DFT results

a-SiO$_{2}$ terminated by OH at an areal density of 4.1 nm⁻², band of the symmetric C-H stretch of CH3 bonded to N (2 modes per cell) at the reacting site before the step O-H* + (O)2Hf(NEtMe)2* → (O)3Hf(NEtMe)* + HNEtMe (earlier: Hf(NEtMe)4 binds at O-H and loses NEtMe as HNEtMe, then the grafted group loses NEtMe as HNEtMe to another O-H), simulation cell of 1.5 nm² | GGA-PBEsol (remark: such values missed their lab check in r2SCAN+rVV10; one small patch, and a learned potential made the glass) | intensity-weighted band center in the harmonic approximation: 2882 cm^-1